Q: What does r2SCAN meta-GGA give for Mn2NiRh (P4/mmm)?
A: The maximum local magnetic moment is 3.77 μB, the magnetization is 1.99 T, the Fermi-level spin polarization magnitude is 71 % and the energy advantage of parallel spin alignment over the best alternative arrangement is 21 meV per magnetic atom.

Q: What does r2SCAN+U give for MnTcO3 (P-1)?
A: The maximum local magnetic moment is 4.04 μB, the magnetization is 0.00 T and the energy advantage of parallel spin alignment over the best alternative arrangement is -115.9 meV per magnetic atom.

Task: estimate the r2SCAN+U result for Cl4 K1 Mn1 (R-3).
Answer: maximum local magnetic moment 3.78 μB, magnetization 0.28 T and energy advantage of parallel spin alignment over the best alternative arrangement 18 meV per magnetic atom

Task: estimate the r2SCAN+rVV10 result for Cl1 O2 U1 (P21/m).
Answer: maximum local magnetic moment 0.87 μB, magnetization 0.00 T and energy advantage of parallel spin alignment over the best alternative arrangement -6.7 meV per magnetic atom

Task: estimate the r2SCAN+rVV10 result for Ag2 Eu1 Se4 Sn1 (I222) (remark: the magnetic order is undecided).
Answer: maximum local magnetic moment 6.91 μB, magnetization 0.00 T and energy advantage of parallel spin alignment over the best alternative arrangement -2 meV per magnetic atom

When O2 U1 (fluorite, Fm-3m) is measured, the ordered moment is 1.8 μB (for U, 0 K).
Q: What does r2SCAN+U give for O2 U1 (Cmce)?
A: The maximum local magnetic moment is 1.69 μB, the magnetization is 0.00 T and the energy advantage of parallel spin alignment over the best alternative arrangement is -1 meV per magnetic atom.

Task: estimate the r2SCAN+U result for Br1 F2 Fe1 (Immm).
Answer: maximum local magnetic moment 3.96 μB, magnetization 0.00 T and energy advantage of parallel spin alignment over the best alternative arrangement -66 meV per magnetic atom

Task: estimate the r2SCAN+U result for Cs8 F16 Mn3 (P4/mmm) (remark: the magnetic order is undecided).
Answer: maximum local magnetic moment 3.75 μB, magnetization 0.26 T, Fermi-level spin polarization magnitude 100 % and energy advantage of parallel spin alignment over the best alternative arrangement 0.0 meV per magnetic atom

As measured, CaCuO2 (P4/mmm) has an ordered moment of 0.51 μB (for Cu).
Task: estimate the HSE06 hybrid DFT result for CaCuO2 (P4/mmm).
Answer: maximum local magnetic moment 0.65 μB and magnetization 0.00 T

Task: estimate the r2SCAN meta-GGA result for Cr1 Fe1 Ni2 (Pmma).
Answer: maximum local magnetic moment 3.06 μB, magnetization 0.00 T, Fermi-level spin polarization magnitude 0.0 % and energy advantage of parallel spin alignment over the best alternative arrangement -140 meV per magnetic atom

Q: What does r2SCAN+U give for SrMnHf2O6 (Pmc21)?
A: The maximum local magnetic moment is 4.20 μB, the magnetization is 0.00 T and the energy advantage of parallel spin alignment over the best alternative arrangement is -2 meV per magnetic atom.

Task: estimate the r2SCAN+U+rVV10 result for Cs2KMnCl6 (I4/mmm) (remark: the magnetic order is undecided).
Answer: maximum local magnetic moment 3.75 μB, magnetization 0.15 T and energy advantage of parallel spin alignment over the best alternative arrangement 0.0 meV per magnetic atom